DFT results

Within r²SCAN+rVV10, the c-BN(110)/HfSiO4(110) interface is found to have an interface separation energy of 1.21 J/m^2, a smallest cross-interface atomic separation of 1.52 Å and a dipole potential step across the interface of 1.47 eV.

Within r²SCAN+rVV10, Fm-3m MgO(100) on P63/mmc Sc2O2S(0001) is found to have an interface separation energy of 1.02 J/m^2, a smallest cross-interface atomic separation of 2.09 Å and a dipole potential step across the interface of -0.794 eV.